DFT results

Crystal, Case, Theory, Remark, non-dissociative adsorption energy (negative if bound) [eV]
amorphous SiO₂ with 4.1 OH/nm², "bis(ethylbenzene)molybdenum adsorbed on a full inhibitor layer of trimethoxy(propyl)silane (bound by Si(nPr)(OMe)3 + H* → SiC5H13O2* + CH4O; 2.8 per nm²), 1.45 nm² cell", r²SCAN+rVV10, not checked against measurements; one patch of a glass that a learned potential made; the slab has a lower form, -0.72
clean W(110), "tetrakis(dimethylamido)hafnium adsorbed on a full inhibitor layer of trimethylamine (bound by NMe3 → C3H8N* + ½ H2; 3.4 per nm²), less one molecule per cell,, 1.48 nm² cell", optB88-vdW//r²SCAN+rVV10, not checked against measurements, -1.01
clean Ru(0001), "phenol adsorbed, 1.01 nm² cell", r²SCAN+rVV10, -, -2.93
a-Si₃N₄ with 4.3 NH₂/nm² and 4.3 NH/nm², "bis(cyclopentadienyl)dihydridomolybdenum adsorbed, 1.16 nm² cell", rev-vdW-DF2//r²SCAN+rVV10, not checked against measurements; one patch of a glass that a learned potential made; the slab has a lower form, -0.76
amorphous Al2O3 with 7.2 OH per nm², "methanethiol adsorbed, 1.11 nm² cell", optB88-vdW//r²SCAN+rVV10, not checked against measurements; one patch of a glass that a learned potential made; the slab has a lower form, -0.83
clean Mo(110), "ethanethiol adsorbed, 1.12 nm² cell", r²SCAN+rVV10, -, -1.92
amorphous Ta₂O₅ with 4.7 OH/nm², "tricarbonyl(trimethylenemethane)ruthenium adsorbed on a full inhibitor layer of butanethiol (bound by BuSH + OH* → C4H9S* + H2O; 3.1 per nm²), 1.27 nm² cell", HSE06-D3(BJ)//r²SCAN+rVV10, not checked against measurements; one patch of a glass that a learned potential made; the slab has a lower form, -0.68
amorphous HfO₂ with 6.7 OH/nm², "methanesulfonic acid adsorbed, 1.19 nm² cell", r²SCAN+rVV10, not checked against measurements; one patch of a glass that a learned potential made, -1.21
bare Cu(111), "bis(ethylcyclopentadienyl)ruthenium adsorbed, 0.88 nm² cell", optB88-vdW//r²SCAN+rVV10, not checked against measurements, -1.16
hydroxylated m-ZrO₂(1̄11) surface (4.5 bridging OH/nm²), "butanethiol adsorbed, 1.33 nm² cell", ωB97M-V//r²SCAN+rVV10, not checked against measurements; includes a rearrangement of the surface, -1.11
clean TiN (100) facet, "HfCl4 adsorbed on a full inhibitor layer of butanethiol (bound by BuSH → C4H9S* + ½ H2; 5.6 per nm²), 1.78 nm² cell", r²SCAN+rVV10, not checked against measurements; the reference layer relaxed to a lower form, -0.33